{"compound": "Te₄Se₅", "space_group": "P1, #1", "system": "P1-type order, 67% pairs of dissimilar atoms", "method": "PBE", "remark": "doubtful: it includes the strain energy of another functional's geometry", "energy relative to the P1 order with 89% unlike pairs [meV/atom]": 11.32}